Simulation summary

H2O adsorbed on a full inhibitor layer of methanesulfonic acid (bound by MeSO3H + OH* → CH3SO3* + H2O; 3.4 per nm²) on non-crystalline SiO2 with 4.1 surface OH groups per square nanometer (simulation cell cross-section 1.45 nm²) was studied in optB88-vdW//r2SCAN+rVV10 (remark: r2SCAN+rVV10 missed its lab check on layers' densities and losses; one patch of a glass that a learned potential made; the slab has a lower form), where its molecular ΔE_ads (negative for binding) equals -0.63 eV.